Simulation summary

Task: estimate the r²SCAN result for rhombohedral Mg2Ti2Pt3 [R3m].
Answer: computed electronic band gap Eg with SOC included 0.00 eV

Task: estimate the HSE result for orthorhombic Li2MgSbS4 [Imma].
Answer: computed electronic band gap Eg with SOC included 0.00 eV

Q: What does r²SCAN give for tetragonal Hf4TiRu5 [P4/mmm]?
A: The computed electronic band gap Eg with SOC included is 0.00 eV.

Q: What does r2SCAN+rVV10 give for tetragonal LaSnOTe2 [P4/nmm]?
A: The computed electronic band gap Eg with SOC included is 0.00 eV.